DFT results

formula & space group & theory & remark & calculated band gap [eV] \\
\hline
RbCaI3 & Cmcm & HSE & - & 4.63 \\
SmHoBr₃ & No. 12 & HSE & 4f levels left out & 1.10 \\
Sr₆PdCu & No. 148 & r²SCAN & - & 0.00 \\
MgAlH₅ & No. 20 & HSE & - & 4.39 \\
La2Rh3Zn & R-3m & r²SCAN & - & 0.00 \\
NbP₂Se₆ & No. 1 & HSE & - & 1.11 \\
Na₃Li₂AlF₉ & No. 164 & r²SCAN & - & 0.00 \\
AgSiF₅ & No. 15 & HSE & - & 5.29 \\
TiFe2Pt & P4/mmm & HSE & - & 0.00 \\
Pr₃TaO₇ & No. 63 & HSE & 4f levels left out & 4.97 \\
HfTi₄Nb₂ & No. 166 & r²SCAN & - & 0.00 \\
ZrTeS & No. 186 & HSE & - & 0.31 \\